Within r2SCAN+D3(BJ), a neutral nitrogen monovacancy (v_N) in V3GaN (No. 63) (30-atom cell) is found to have a density of states within about 0.4 eV of the Fermi level of 0.686 states/eV per atom.